Computed values

| Compound | Symmetry | System | Theory | Remark | Result |
|---|---|---|---|---|---|
| InGa$_{3}$Al$_{2}$N$_{6}$ | P3m1 | manganese-for-aluminum substitution (site 2 of 2), 1 in 6 | PBEsol | - | net spin magnetization integrated over the cell 3.999 μ_B; largest atomic spin magnetic moment 3.453 μ_B |
| InGa3Se2S2 | P3m1 | - | PBE+D3(BJ) | - | unit cell dimension a 3.755 Å; c-axis lattice parameter 15.98 Å |
| SnSiGe2 | R3m | - | LDA | - | electronic DOS in a window of about ±0.4 eV centered on the Fermi energy 0.089 states/eV per atom |
| SnSi3C4 | Cm | - | SCAN | doubtful: it includes the strain energy of another functional's geometry | formation enthalpy 0.76 eV per atom |
| MgZnO2 | R-3m | (10-10) surface, 4.3 Å film | HSE06+D3(BJ) | - | IP 4.96 eV |
| Ba2YNbO6 | Fm-3m | (110) surface, 12.0 Å film | r²SCAN | - | electron affinity (EA) 2.46 eV |
| orthorhombic nickel germanide | - | (010)-oriented surface, 3.4 Å film | PBEsol | - | electron work function 4.88 eV |
| C15 ScIr2 | Fd-3m | neutral Ir vacancy, 24-atom cell, Ir-rich | LAK | doubtful: it includes the strain energy of another functional's geometry | formation energy 1.42 eV |